First-principles data

1. silicon-rich hydrogenated amorphous silicon nitride (SiN:H) with 13% H (modelled as Si52N56H16), reaction Si-Si + HF → Si-F + H-Si of one molecule with one Si-Si bond, mean over 3 typical bonds: rev-vdW-DF2 on r²SCAN+rVV10 geometries (remark: the same calculation in r2SCAN+rVV10 missed its lab check on reaction energies; the glass is a bond-switching model; many such bonds gave no path) energy of the product minus that of the free molecule plus the empty glass -0.61 eV
2. zinc-blende SiGe (F-43m), interstitial Ge, an ordered alloy, charge +1, spin 1/2, about Cs symmetry, nucleus: Si with 2 Si at 2.44 Å and 4 Ge at 2.47 to 2.62 Å, part of the defect and with the most spin: DD-PBE0 on HSE06 geometries (remark: this charge is never the stable one; the isotropic part lacks core polarization) isotropic ²⁹Si hyperfine parameter A_iso -89.7 MHz, anisotropic ²⁹Si hyperfine constant b (A∥ = a + 2b) -32.7 MHz
3. oxidative addition RhCl(CO)2(g) + N2H4(g) → Rh(NH2)2Cl(CO)2(g): transition-state theory with Eckart tunneling on r²SCAN-D4//ωB97X-D3(BJ) (remark: the same calculation in ωB97M-V missed its lab check on rates; spin-contaminated; may be far slower at low pressure; the pair may be trapped as a complex) decadic logarithm of the reaction rate constant in cm³ per molecule per second at 100 °C in the high-pressure limit -17.1, decadic logarithm of the reaction rate constant in cm³ per molecule per second at 200 °C in the high-pressure limit -16.5, decadic logarithm of the reaction rate constant in cm³ per molecule per second at 300 °C in the high-pressure limit -16.1, decadic logarithm of the reaction rate constant in cm³ per molecule per second at 400 °C in the high-pressure limit -15.8
4. wurtzite Al0.67Sc0.33N with 12.5% In on the cation sublattice, stress-free, one quasi-random Al26Sc16In6N48 cell, single domain: r²SCAN+rVV10 (remark: not checked against measurements) piezoelectric tensor component e33 2.35 C m⁻², piezoelectric tensor component e31 -0.71 C m⁻², piezoelectric tensor component e15 -0.27 C m⁻², clamped-film piezoelectric coefficient e31,f -2.16 C m⁻²
5. clean (110) facet of Mo, reaction [C6H5N]H* + Mo(NMe2)4 → [C6H5N]Mo(NMe2)3* + HNMe2 (Mo(NMe2)4 = tetrakis(dimethylamido)molybdenum) at a full inhibitor layer of aniline (bound by aniline → C6H6N* + ½ H2; 2.6 per nm²), 1.54 nm² cell: r²SCAN+rVV10 transition-state H-N distance of the reacting pairs, shorter of the two 1.22 Å, longer of the two reacting H-N distances at the TS 1.39 Å, transition-state Mo-N distance of the reacting pairs, shorter of the two 1.99 Å, longer of the two reacting Mo-N distances at the TS 2.35 Å
6. HCO adsorbed on Rh(111) precovered with 4.0 C per nm², 1.01 nm² cell: rev-vdW-DF2 (remark: this method missed its lab check on clean surfaces) E_form (ref. CH4(g), H2O(g), H2(g)) 1.42 eV
7. m-ZrO2, substitutional F on the O site (FO), charge 0, spin 1/2, on the O site with 3 Zr at a mean 2.09 Å, about C1 symmetry, nucleus: F with 3 Zr at 2.19 to 2.28 Å and 1 O at 2.49 Å, part of the defect, 2.22 Å from the atom with the most spin: PBEsol on HSE06 geometries (remark: in a test radical the isotropic part was over 25% off the all-electron value) isotropic ¹⁹F hyperfine coupling constant 1.79 MHz, ¹⁹F dipolar hyperfine coupling T (A∥ = A_iso + 2T) 6.08 MHz
8. amorphous In-Ga-Zn-O (In:Ga:Zn = 5:1:6), O atom (bonded to 1 In and 3 Zn; to 4 Zn without the defect; 2.62 Å from the defect) at interstitial H (charge -1; as H on metal; nearest metals Zn at 1.7 Å, Zn at 1.7 Å, Zn at 1.8 Å, In at 2.9 Å and Zn at 3.3 Å): HSE06 on r²SCAN geometries (remark: such values missed their lab check; a learned potential made the glass; usually not the lowest form at this charge; includes a lasting rearrangement of the glass) electric quadrupole coupling constant C_Q of the O-17 nucleus 3.68 MHz
9. Zr2Si (I4/mcm), (100) top surface, current along [001], single crystal with fully diffuse surfaces: r²SCAN + a Boltzmann size-effect model (remark: not checked against measurements; its bulk resistivity comes from a calculation that missed its lab check) resistivity of a 5 nm wide square wire at 295 K 23.8 μΩ cm, resistivity of a 10 nm wide square wire at 295 K 17.9 μΩ cm, resistivity of a 20 nm wide square wire at 295 K 14.7 μΩ cm
10. CCHCHCCCHC* dissociation into CHCHCCCHC* and C* on Ir(211): RPBE//rev-vdW-DF2 (remark: not checked against measurements) reaction energy for separately adsorbed reactants and products -0.21 eV
11. sp²-bonded amorphous BN, reaction B-N + HF → B-F + H-N of one molecule with one B-N bond, at the bond with the lowest transition state found: rev-vdW-DF2 on r²SCAN+rVV10 geometries (remark: barely checked against measurements; the glass is a bond-switching model; probably about 0.2 eV too low, to judge by coupled cluster on molecules; the molecule may have easier ways to react) transition-state energy above the molecule's lowest state beside the bond 0.02 eV
12. α-quartz SiO2 (P3221), P on O's site, charge +1, spin 1, about C1 symmetry, nucleus: Si with 3 O at 1.59 Å and 1 P at 2.23 Å, 2.23 Å from the atom with the most spin: DD-PBE0 on HSE06 geometries (remark: the ground state is unsure; the isotropic part lacks core polarization) isotropic ²⁹Si hyperfine parameter A_iso -11.6 MHz, anisotropic ²⁹Si hyperfine constant b (A∥ = a + 2b) -2.33 MHz
13. (Ca, Zr)-codoped w-GaN with Ca on 8.33% and Zr on 8.33% of cation sites, stress-free, one quasi-random Ga40Ca4Zr4N48 cell, single domain: r²SCAN+rVV10 clamped-ion e33 -0.86 C m⁻², e33 − e33^(0), with e33^(0) the clamped-ion term 1.99 C m⁻², clamped-ion elastic constant C33 400 GPa
14. uncovered (110) face of tungsten, surface W atom (bonded to 10 W, and to C and Al of the adsorbate; 0.1 Å above the adsorbate-free surface's top heavy atom) beside reacted AlMe2Cl (split into C2H6Al (on W) and Cl (on W)), coverage 0.88 per nm²: r²SCAN on r²SCAN+rVV10 geometries (remark: other products may be lower) ground-state Bader charge of W 0.07 e, Bader charge of W with the core hole (hole charge included) -0.56 e
15. aqueous-phase scission of the yttrium–oxygen bond in Y(OH)F(H2O)-OY(OH)2(H2O) (a molecular model for Y2O3) by HCl, 3 further explicit waters, etchant at 1 mol/L, its parts already together, a path on which the metal first binds the new group: r²SCAN-D4/SMD//B3LYP-D4 (remark: this method missed its lab check; the change with temperature is unreliable; the metal has fewer neighbors than in many solids, so may react far more easily than its film; the metal may hold too few waters; ωB97M-V's barriers on metals are below measured ones; forms with a further bridge, which can be much lower, were left out) log10 of the per-bond transition state theory rate in s⁻¹ at 80 °C with 1 M preformed etchant complex 6.4
16. AlLuSi (Cmcm), r2SCAN structure, axes a < c < b: HSE (ρ₀λ)_a, constant mean free path 12.5 ×10⁻¹⁶ Ω m², (ρ₀λ)_b, constant mean free path 30.1 ×10⁻¹⁶ Ω m², ρ₀λ product along c (constant mean free path approximation) 21.1 ×10⁻¹⁶ Ω m², ratio λ/⟨σ⟩ of mean free path to direction-averaged conductivity (constant λ) 18.7 ×10⁻¹⁶ Ω m²
17. vapor-phase conversion of Co(CH2CHCH2)(CO)3 and AlH3 into CoH(CO)3 and AlH2(CH2CHCH2) by exchange of ligands: PBE0-D3(BJ)//ωB97X-D3(BJ) (remark: not checked against measurements; the saddle lies below the separated products) activation enthalpy ΔH‡ at 298 K for the singlet pathway from isolated reactants 36.1 kJ/mol
18. wurtzite AlN with 33.3% Gd on the cation sublattice, (0001) film at +1% biaxial strain, one quasi-random Al32Gd16N48 cell, uniform polarization reversal through the layered hexagonal structure: r²SCAN+rVV10 (remark: this method missed its lab check; real films switch at far lower fields) forward intrinsic coercive field (maximum-slope estimate from the switching path) 30.1 MV/cm, intrinsic Ec from the steepest slope of the path (backward) 30.6 MV/cm
19. AlClI2/CoAl(110) with mixed Al/Co termination: detailed balance with unit sticking on r²SCAN+rVV10//rev-vdW-DF2 (remark: the same calculation in rev-vdW-DF2 missed its lab check on binding energies; an adsorbate has partly split; some starts fell apart, so it may be short-lived; the slab's lower magnetic state isn't used) log₁₀ of the desorption rate coefficient in s⁻¹ at 200 °C -22.9, log₁₀ of the desorption rate coefficient in s⁻¹ at 300 °C -15.9, log₁₀ of the desorption rate coefficient in s⁻¹ at 400 °C -11.0
20. uncovered (0001) face of ruthenium, surface Ru atom (bonded to 9 Ru, and to Ga of the adsorbate; level with the adsorbate-free surface's top heavy atom; one of 3 alike) beside reacted GaEt3 (split into C2H5Ga (on Ru) and 2 × C2H5 (on Ru)), coverage 0.99 per nm²: r²SCAN+rVV10 (remark: other products may be lower) lower end of the Ru–Ru bond-length range 2.58 Å, longest Ru–Ru bond 2.81 Å, interatomic distance of the Ru-Ga bond (substrate to adsorbate) 2.50 Å
21. threefold-coordinated Si with two C and one N neighbours and an unpaired dangling bond, near the nitrided SiO2/4H-SiC(11-20) interface, 0.6 Å into the 4H-SiC from interface 2, total charge 0, reaction: Si-H + H′2 → Si-H′ + HH′: HSE06 + transition-state theory with a kT/h prefactor (remark: one path at one site in one model; this method missed its lab check) log10 kf (kf in s⁻¹, ZPE-corrected) at 125 °C -13.1, log10 kf (kf in s⁻¹, ZPE-corrected) at 400 °C -2.3, log10 of the backward rate constant in s⁻¹, including ZPE correction, at 125 °C -20.7, log10 of the backward rate constant in s⁻¹, including ZPE correction, at 400 °C -6.8
22. amorphous InGaZnO4, O atom (bonded to 1 Ga and 2 Zn at 1.82 to 1.97 Å), defect-free, quenched sample 2: LAK on r²SCAN geometries (remark: such values missed their lab check; a learned potential made the glass) electric quadrupole coupling constant C_Q of the O-17 nucleus 3.72 MHz
23. H on O's site in a stack of monoclinic HfO2(010) between TiN(001) electrodes with 3.7 more O per nm², 2.0 Å from the electrode's outer plane at interface 1, at a site bonded to 2 Hf + 1 Ti, 9.4×10¹³ per cm²: GGA-PBEsol (remark: one site in one model; only its sign was checked against measurements) change in electron barrier height, ΔΦB,n (positive = higher EWF) -0.04 eV
24. gas-phase dissociation Rh(NMe2)2⁻ → Rh(NMe2) + NMe2⁻: ωB97M-V//ωB97X-D3(BJ) (remark: not checked against measurements; a ground state's spin is unsure; spin-contaminated) E_diss at 0 K 3.09 eV